Simulation summary

With r2SCAN+rVV10, we obtain for NiTa2S5 (space group Cmcm, No. 63) an ωp,max/ωp,mid of 2.4.

Calculations on K3Ni2P2 (space group C2/m, No. 12) with r2SCAN+rVV10 yield an ωp,max/ωp,mid of 11.2.

Calculations on AuZrTe5 (space group Cmcm, No. 63) with r2SCAN+rVV10 yield an ωp,max/ωp,mid of 1.9.

Calculations on Na3NiGe3 (space group Cmcm, No. 63) with derived from a sum over the Fermi surface (r2SCAN on LDA's structure, without spin-orbit coupling) yield an ωp,max/ωp,mid of 4.4.

With r2SCAN+rVV10, we obtain for Ca3SnN (space group Pnma, No. 62) an ωp,max/ωp,mid of 17.2.

With derived from a sum over the Fermi surface (r2SCAN on LDA's structure, without spin-orbit coupling), we obtain for CuTh2Te6 (space group Pm) an ωp,max/ωp,mid of 22.1.

Calculations on K2TaMo5S6 (space group Pm, No. 6) with r2SCAN+rVV10 yield an ωp,max/ωp,mid of 11.1.